Calculated properties

formula & space group & system & theory & remark & result & measured \\
\hline
Pt3NiGe2Si2 & Pm & - & GGA-PBE & doubtful: it includes the strain energy of another functional's geometry & E_f -0.50 eV atom⁻¹ & - \\
Ga3P2As & P3m1 & at 4 gigapascals & GLLB-SC & - & theoretical band gap Eg 2.08 eV & - \\
Mg3Zn5S8 & Pm & +2% (100) biaxial strain & r²SCAN & - & theoretical band gap Eg 2.79 eV & - \\
rock-salt indium nitride & Fm-3m & in the ScN lattice & optB86b-vdW & - & ν_VRH 0.294; polycrystalline longitudinal sound velocity 7.117 km/s; isotropic aggregate VS 3.846 km/s; θD from elastic constants 569.0 K & unstrained InN (wurtzite, P63mc): Debye temperature = 660 K (calorimetric, calorimetry) \\